| compound | symmetry | method | remark | volume per atom [Å^3/atom] |
|---|---|---|---|---|
| In4AsSb3 | Pmm2 | DFT-HSE06 | - | 33.2 |
| FeMn3PtNi4 | Imm2 | MACE-MPA-0 (machine-learned potential) | not the ground state | 12.4 |